Calculated properties

When the (110) surface of Ti2MoIr in Fm-3m is calculated with DFT-LDA, the E$_{surf}$ is 2.87 J m-2. We ran DFT (r2SCAN) on the (100) surface of SrPd2Zn3 in Cmcm (remark: on (100), S next to Sr and Zn, H to Zn) and found that its DFT-r2SCAN energy of side-by-side H$_2$S dissociation products is -2.07 eV. We ran r2SCAN+U on Cu16Cd7NiO32 in I-4 and found that its formation energy from the elements is -0.82 eV atom⁻¹. When the rocksalt indium monoantimonide(100) surface is calculated with r2SCAN+rVV10, the work function φ is 4.54 eV. Measurements on InSb (F-43m) find a work function of 4.62 eV. When Ni2Be in I4/mmm is calculated with DFT (PBEsol), the shear modulus G is 104 GPa and the Young modulus is 268 GPa. We ran derived from HSE06, and from the study of a defect (r2SCAN, against HSE06's band edges, with one trapped carrier's self-interaction removed) on Al on Ti's site in pre-perovskite PbTiO3 in I4/m and found that its energy separation between the dopant's acceptor level and the closer band edge is 0.79 eV. We ran DFT (r2SCAN) on Ru$_{16}$BiBa$_7$O$_{48}$ in P31m and found that its K$_0$ is 87 GPa. We ran an optimally tuned hybrid (PBE-based, with a spin-orbit correction) on calcium-ferrite-type CaGa2O4 in Pnma and found that its calculated lowest direct band gap minus fundamental band gap from the optimally tuned hybrid is 0.09 eV. We ran DFT (r2SCAN) on a neutral vacancy on the cobalt sublattice ($\mathrm{V_{Co}}$) in CoFeTiSi in F$\bar{4}$3m (cobalt-rich environment) and found that its formation energy is 0.86 eV. We ran DFT (r2SCAN) on Ni$_2$Ta$_3$ in I4/mmm and found that its K$_0$ is 217 GPa. We ran DFT (r2SCAN) on the Ag$_8$Hg$_3$Ge$_4$MoO$_{16}$(021) surface in C2 (remark: perhaps lowered by a distortion) and found that its E$_{surf}$ is 0.30 J m-2. When cobalt dissolved at low concentration in InTi$_2$N MAX phase is calculated with DFT (r2SCAN), the enthalpy of solution of Co is 0.22 eV, the enthalpy of solution of Co at saturation is 0.62 eV and the lattice volume change per dissolved cobalt atom is -5.8 Å³. When SnPd$_2$Sb in P$\bar{6}$m2 is calculated with r2SCAN+rVV10, the V/N is 20.0 Å^3/atom. We ran DFT (r2SCAN) on the Ir$_2$Ba$_3$O$_7$(001) surface in I4/mmm and found that its DFT-r2SCAN adsorption energy of atomic hydrogen is 0.017 eV, its ΔE$_{ads}$(CO) at the r²SCAN level is -0.29 eV and its r2SCAN adsorption energy of H relative to that of CO is 0.31 eV. We ran r2SCAN+rVV10 on FeCsAs in P4/nmm and found that its maximum atomic magnetic moment μ$_{max}$ is 2.96 Bohr magnetons, its net magnetization is 0.00 T, its magnitude of the spin polarization at the Fermi level is 0.00 % and its energy of the lowest non-ferromagnetic order relative to the ferromagnetic state is -246 meV per magnetic atom. When MnLiSi$_2$O$_6$ in P$\bar{1}$ is calculated with r2SCAN+U, the K$_0$ is 100 GPa. We ran r2SCAN+rVV10 on a (11$\bar{2}$0) slab of CoTe (cobalt monotelluride) in P6$_3$/mmc and found that its work function φ is 4.82 eV. When copper metaborate B2CuO4 is calculated with DFT (r2SCAN), the density is 4.01 g/cm³, the energy relative to competing phases is -49 meV per atom and the E$_{coh}$ is 6.04 eV atom⁻¹. Experimentally, B2CuO4 (I-42d) has a density of 3.859 g/cm³ (tetragonal). When lanthanum incorporated on the sodium sublattice ($\mathrm{La_{Na}}$) in AuNa$_2$CsS$_2$ in Pnnm is calculated with the study of a defect in HSE06 (with r2SCAN+rVV10's lattice and size correction), the HSE06 donor ionization energy is 1.07 eV, the E$_A$ − E$_{VBM}$ of the defect (HSE06) is 3.04 eV and the HSE06 ionization energy of the deepest defect level, measured from the nearer band edge is 1.31 eV. When the GaMg$_2$AsN$_4$(120) surface in Pmn2$_1$ is calculated with DFT (r2SCAN), the E$_{surf}$ is 1.54 J m-2. When Sn$_{15}$Fe$_{48}$Ge in Fmm2 is calculated with DFT (r2SCAN), the formation energy from the elements is 0.06 eV atom⁻¹. When Ge$_3$SbTe$_6$ in P2$_1$/m is calculated with r2SCAN+rVV10, the shear modulus G is 14 GPa and the Young modulus is 36 GPa. We ran the study of a defect (r2SCAN+rVV10, against HSE06's band edges) on arsenic incorporated on the selenium sublattice ($\mathrm{As_{Se}}$) in Re$_3$TlSe$_4$Cl$_2$ in P$\bar{1}$ and found that its defect formation energy (DFE) with E$_F$ at the center of the band gap, under defect-favoring growth conditions is 0.37 eV. We ran r2SCAN+rVV10 on Nb5Te8 in C2/m and found that its magnetic moment is 0.00 Bohr magnetons per atom. We ran the study of a defect (r2SCAN, along one configuration coordinate) on phosphorus incorporated on the selenium sublattice ($\mathrm{P_{Se}}$) in monoclinic gallium sesquiselenide and found that its full width at half maximum of the defect emission at 300 K is 0.36 eV and its Huang–Rhys parameter S of the defect center is 21.0. We ran DFT (PBEsol) on Zr$_5$N$_2$ in C2/c and found that its formation energy from the elements is -1.16 eV atom⁻¹. We ran DFT (r2SCAN) on SnAu$_2$O$_3$ in P2$_1$2$_1$2$_1$ and found that its m*$_{DOS}$,e is 2.56 m0, its hole density-of-states effective mass is 2.37 m0, its minimum energy separation to the next conduction band for states near the CBM is 0.00 eV, its smallest principal value of the conduction-band effective mass tensor is 0.55 m0, its heaviest principal electron mass is 5.32 m0 and its magnitude of the exchange splitting of the conduction band edge is 0.00 eV. We ran hybrid DFT (HSE06) on ZnCdGe$_2$As$_4$ in I$\bar{4}$ and found that its calculated minimum direct band gap is 0.71 eV and its calculated band gap including spin-orbit coupling is 0.62 eV. When Ta$_8$Zn$_7$HgO$_{28}$ in C2 is calculated with r2SCANh, the calculated energy gap is 4.32 eV. When Zn$_3$CdSe$_4$ in I$\bar{4}$2m is calculated with r2SCAN+rVV10, the V/N is 23.8 Å^3/atom. When the Al$_7$Mg$_2$(10$\bar{1}$0) surface in P$\bar{3}$1m is calculated with DFT (r2SCAN), the work function φ is 3.80 eV. When ε-bismuth sesquioxide is calculated with r2SCANh, the magnetic moment is 0.00 Bohr magnetons per atom.